Computed values

PBEsol gives monolayer GeS (SnS type) (at -2% strain along the zigzag axis with the other axis held, in a form with no polar shift, on the polar form's lattice) (remark: not checked against measurements) a total energy minus that of the polar form of 101.80 meV per 4-atom cell.